Computed values

1. orthorhombic SiAs2, Si-site Al (site 1 of 2), 1 out of 16: r2SCAN+D4 (remark: doubtful: it includes the strain energy of another functional's geometry) substitution energy 0.18 eV
2. Ag3PSe4 in Pmn2_1, P-site Ge, 1 out of 4: HSE06 (remark: doubtful: it includes the strain energy of another functional's geometry) substitution energy 0.14 eV
3. Au5Cu in P-62m, Au-site Li (next to 9 Au and 3 Cu), 1 out of 30: r2SCAN substitution energy -1.17 eV
4. Y3InO in Pm-3m, In-site Sn, 1 out of 8: SCAN (remark: doubtful: it includes the strain energy of another functional's geometry) substitution energy 0.16 eV
5. PtPd12In3 in P4/mmm, Hg substituting for In (site 1 of 2), 1 in 6: optB88-vdW (remark: doubtful: it includes the strain energy of another functional's geometry) substitution energy 0.13 eV
6. α-As2Te3 in C2/m, Pt substituting for As (6-fold site), 1 in 12: MACE-MPA-0+D3(BJ) (machine-learned potential) substitution energy -0.76 eV
7. Mg3Ni5O8 in R-3m, Ni-site Cr (site 1 of 3), 1 out of 10: r2SCAN (remark: not the ground state) substitution energy -1.35 eV
8. Ca4AlSn3 in C2/c, Ca-site Sc, 1 out of 16: HSE06 substitution energy 0.55 eV
9. Sc10Sb3As3 in P-62m, Ga substituting for As, 1 in 6: PBEsol substitution energy 1.29 eV
10. beta-W-type Nb3In, Nb-site W, 1 out of 24: optB86b-vdW (remark: doubtful: it includes the strain energy of another functional's geometry) substitution energy 0.59 eV
11. CdIn4Sb4S in Cm, Sb-site Ge (site 4 of 4), 1 out of 12: LDA (remark: doubtful: it includes the strain energy of another functional's geometry) substitution energy 0.85 eV
12. Au3Zn in P-6m2, Zn-site Ga, 1 out of 9: PBEsol (remark: doubtful) substitution energy -0.12 eV
13. V3Te2 in I4/mmm, Te-site Se, 1 out of 10: MACE-MPA-0 (machine-learned potential) (remark: doubtful: it includes the strain energy of another functional's geometry) substitution energy -0.66 eV
14. phi-AgIn2 in I4/mcm, Ni substituting for In, 1 in 16: r2SCAN+rVV10 substitution energy 0.79 eV
15. GaBNP in Pmc2_1, B-site Si, 1 out of 8: r2SCAN+D3(BJ) substitution energy 0.59 eV
16. Sr2Pt5Ag5 in Pmmm, Pt-site Au (next to 5 Ag and 3 Pt), 1 out of 10: HSE06 (remark: doubtful: it includes the strain energy of another functional's geometry) substitution energy 0.08 eV